DFT results

When the reaction Ru(C2H5)Cp(CO)2* + O* → Ru(C2H4)Cp(CO)2* + OH* on Ru(0001) precovered with 7.5 O per nm² (1.59 nm² cell) is calculated with harmonic transition-state theory on RPBE//rev-vdW-DF2 (remark: an adsorbed state may be short-lived; may be too fast, as any rise to the separated fragments isn't counted), the log10 of the forward reaction rate per site in s⁻¹ at unit coverages and 200 °C is -5.3, the log10 of the forward reaction rate per site in s⁻¹ at unit coverages and 300 °C is -2.1 and the log10 of the forward reaction rate per site in s⁻¹ at unit coverages and 400 °C is 0.2.
We ran harmonic transition-state theory on RPBE//rev-vdW-DF2 on SiHCH3(a) → CH3(a) + SiH(a) on the molybdenum (110) surface and found that its log10 k_fwd (s⁻¹) at 200 °C is -1.1, its log10 k_fwd (s⁻¹) at 300 °C is 1.2, its log10 k_fwd (s⁻¹) at 400 °C is 2.8 and its log10 of the reverse rate constant in s⁻¹ at 300 °C, per site at unit coverages is 3.9.
We ran harmonic transition-state theory on r2SCAN+rVV10//rev-vdW-DF2 on the reaction Ir(MeCp)(chd)* → Ir(chd)* + (MeCp)* on Ir(111) precovered with 3.7 NH per nm² (1.61 nm² cell, chd: 1,3-cyclohexadiene) (remark: the same calculation in rev-vdW-DF2 missed its lab check on clean surfaces' barriers; the search may have missed a lower arrangement of the layer; DFT didn't follow the whole path; may be too fast, as any rise to the separated fragments isn't counted) and found that its log10 k_fwd (s⁻¹) at 200 °C is 3.4, its log10 k_fwd (s⁻¹) at 300 °C is 5.1 and its log10 k_fwd (s⁻¹) at 400 °C is 6.2.
We ran harmonic transition-state theory on optB88-vdW//rev-vdW-DF2 on loss of one H atom from adsorbed CH2C(C)CH2 to the surface, forming CH2C(C)CH* and H*, on Si-terminated MoSi2(112) in the tetragonal phase (remark: the same calculation in rev-vdW-DF2 missed its lab check on barriers; the surface itself rearranges) and found that its log10 k_fwd (s⁻¹) at 200 °C is -1.0, its log10 k_fwd (s⁻¹) at 300 °C is 1.3, its log10 k_fwd (s⁻¹) at 400 °C is 2.9 and its log10 of the reverse rate constant in s⁻¹ at 300 °C, per site at unit coverages is 0.1.
We ran harmonic transition-state theory on RPBE//rev-vdW-DF2 on the reaction Co(iPr-dad)* → Co* + iPr-dad* on Al/Co-terminated CoAl(110) (iPr-dad: 1,4-diisopropyl-1,4-diazabutadiene) (remark: the program warned about an electronic state; DFT didn't follow the whole path) and found that its log10 k_fwd (s⁻¹) at 200 °C is 3.9, its log10 k_fwd (s⁻¹) at 300 °C is 5.6 and its log10 k_fwd (s⁻¹) at 400 °C is 6.7.
When CH3CH2CH2CH2(a) → CH3CH2CH2CH(a) + H(a) on the Rh(111) facet is calculated with harmonic transition-state theory on optB88-vdW//rev-vdW-DF2 (remark: the same calculation in rev-vdW-DF2 missed its lab check on barriers), the log10 k_fwd (s⁻¹) at 200 °C is 9.0, the log10 k_fwd (s⁻¹) at 300 °C is 9.7, the log10 k_fwd (s⁻¹) at 400 °C is 10.2 and the log10 of the reverse rate constant in s⁻¹ at 300 °C, per site at unit coverages is 7.6.
We ran harmonic transition-state theory on rev-vdW-DF2 on the reaction Ti(C2H5)CpCl2* → Ti(C2H4)CpCl2* + H* on Al-terminated γ-TiAl(110) (remark: this method missed its lab check on barriers; the barrier may be too low, as DFT didn't follow the whole path; the barrier may be far too high, as the path may not begin at the reactant's lowest pose) and found that its log10 k_fwd (s⁻¹) at 200 °C is 2.6, its log10 k_fwd (s⁻¹) at 300 °C is 4.3, its log10 k_fwd (s⁻¹) at 400 °C is 5.5 and its log10 of the reverse rate constant in s⁻¹ at 300 °C, per site at unit coverages is 5.4.
We ran harmonic transition-state theory on RPBE//rev-vdW-DF2 on MoBr(ads) + H(ads) → Mo(ads) + HBr(ads) on Si-terminated Mo5Si3(110) (remark: the saddle is mainly another motion than the bond's breaking) and found that its log10 of the forward reaction rate per site in s⁻¹ at unit coverages and 200 °C is -9.3, its log10 of the forward reaction rate per site in s⁻¹ at unit coverages and 300 °C is -5.0, its log10 of the forward reaction rate per site in s⁻¹ at unit coverages and 400 °C is -2.0 and its log10 of the reverse rate constant in s⁻¹ at 300 °C, per site at unit coverages is 13.1.
We ran harmonic transition-state theory on optB88-vdW//rev-vdW-DF2 on the dissociation of adsorbed SiI2CH3 into adsorbed CH3 and SiI2 on the Si-terminated TaSi2(10-12) surface (remark: the same calculation in rev-vdW-DF2 missed its lab check on barriers) and found that its log10 k_fwd (s⁻¹) at 200 °C is 1.1, its log10 k_fwd (s⁻¹) at 300 °C is 3.1, its log10 k_fwd (s⁻¹) at 400 °C is 4.5 and its log10 of the reverse rate constant in s⁻¹ at 300 °C, per site at unit coverages is 5.2.
We ran harmonic transition-state theory on optB88-vdW//rev-vdW-DF2 on SiI2N(CH3)2(a) → SiIN(CH3)2(a) + I(a) on the Si-terminated (110) face of Mo3Si (remark: the same calculation in rev-vdW-DF2 missed its lab check on barriers; the saddle has no imaginary mode on a rigid slab) and found that its log10 k_fwd (s⁻¹) at 200 °C is 10.6, its log10 k_fwd (s⁻¹) at 300 °C is 10.8, its log10 k_fwd (s⁻¹) at 400 °C is 11.0 and its log10 of the reverse rate constant in s⁻¹ at 300 °C, per site at unit coverages is 12.1.
We ran harmonic transition-state theory on rev-vdW-DF2 on the reaction Ti(CH3C(CH2)CH3)(CH3)Cl2* → Ti(CH3)Cl2* + CH3C(CH2)CH3* on Al-terminated Al3Ti(110) (remark: this method missed its lab check on barriers; the saddle is mainly another motion than the bond's breaking) and found that its log10 k_fwd (s⁻¹) at 200 °C is 4.7, its log10 k_fwd (s⁻¹) at 300 °C is 6.1, its log10 k_fwd (s⁻¹) at 400 °C is 7.1 and its log10 of the reverse rate constant in s⁻¹ at 300 °C, per site at unit coverages is 5.1.
When the reaction Ti(N(CH3)2)3(Cp)* → Ti(N(CH3)2)2(Cp)* + N(CH3)2* on Si-terminated C49-TiSi2(021) (axes a < c < b) is calculated with harmonic transition-state theory on r2SCAN+rVV10//rev-vdW-DF2 (remark: the same calculation in rev-vdW-DF2 missed its lab check on barriers), the log10 k_fwd (s⁻¹) at 200 °C is 3.8, the log10 k_fwd (s⁻¹) at 300 °C is 5.0, the log10 k_fwd (s⁻¹) at 400 °C is 5.8, the log10 of the reverse rate constant in s⁻¹ at 300 °C, per site at unit coverages is -8.2 and the log10 of the reactive sticking coefficient at 300 °C is -4.3.
We ran harmonic transition-state theory on r2SCAN+rVV10//rev-vdW-DF2 on Al(CH3)3Cl* + RhCl2* → Al(CH3)2Cl* + Rh(CH3)Cl2* on RhAl(110) (Al/Rh termination) (remark: the same calculation in rev-vdW-DF2 missed its lab check on barriers; a pose with a barely broken bond is lower; the saddle is only one stage's, and another may be higher; DFT didn't follow the whole path) and found that its log10 of the forward reaction rate per site in s⁻¹ at unit coverages and 200 °C is 5.2, its log10 of the forward reaction rate per site in s⁻¹ at unit coverages and 300 °C is 6.7 and its log10 of the forward reaction rate per site in s⁻¹ at unit coverages and 400 °C is 7.8.
When the surface reaction SiH4_ads + Br_ads → SiH3_ads + HBr_ads on Si-terminated tetragonal WSi2(112) is calculated with harmonic transition-state theory on RPBE//rev-vdW-DF2, the log10 of the forward reaction rate per site in s⁻¹ at unit coverages and 200 °C is -4.2, the log10 of the forward reaction rate per site in s⁻¹ at unit coverages and 300 °C is -1.5, the log10 of the forward reaction rate per site in s⁻¹ at unit coverages and 400 °C is 0.4 and the log10 of the reverse rate constant in s⁻¹ at 300 °C, per site at unit coverages is 4.9.
We ran harmonic transition-state theory on r2SCAN+rVV10//rev-vdW-DF2 on the reaction NiI2* → NiI* + I* on Ni(111) (remark: the same calculation in rev-vdW-DF2 missed its lab check on barriers; the saddle has no imaginary mode on a rigid slab) and found that its log10 k_fwd (s⁻¹) at 200 °C is 9.0, its log10 k_fwd (s⁻¹) at 300 °C is 9.6, its log10 k_fwd (s⁻¹) at 400 °C is 10.1 and its log10 of the reverse rate constant in s⁻¹ at 300 °C, per site at unit coverages is 11.4.
We ran harmonic transition-state theory on rev-vdW-DF2 on the reaction HCl* + O* → OH* + Cl* on Al-terminated Al3Ta(110) (remark: this method missed its lab check on barriers; no saddle, as the path falls straight to the products) and found that its log10 of the forward reaction rate per site in s⁻¹ at unit coverages and 200 °C is 13.0, its log10 of the forward reaction rate per site in s⁻¹ at unit coverages and 300 °C is 13.1, its log10 of the forward reaction rate per site in s⁻¹ at unit coverages and 400 °C is 12.8 and its log10 of the reverse rate constant in s⁻¹ at 300 °C, per site at unit coverages is 4.1.
When CH3C* dissociation to CH2C* + H* over Si-terminated HfSi(210) (lattice constants b < c < a) is calculated with harmonic transition-state theory on r2SCAN+rVV10//rev-vdW-DF2 (remark: the same calculation in rev-vdW-DF2 missed its lab check on barriers), the log10 k_fwd (s⁻¹) at 200 °C is 7.3, the log10 k_fwd (s⁻¹) at 300 °C is 8.3, the log10 k_fwd (s⁻¹) at 400 °C is 8.9 and the log10 of the reverse rate constant in s⁻¹ at 300 °C, per site at unit coverages is 9.7.
When the transfer of one oxygen atom from adsorbed MoOBr3 to the Mo/N-terminated β-Mo2N(001) surface to leave adsorbed MoBr3 is calculated with harmonic transition-state theory on RPBE//rev-vdW-DF2 (remark: a much lower path may exist; a reactant or product has no intact minimum), the log10 k_fwd (s⁻¹) at 200 °C is -4.1, the log10 k_fwd (s⁻¹) at 300 °C is -1.1 and the log10 k_fwd (s⁻¹) at 400 °C is 1.1.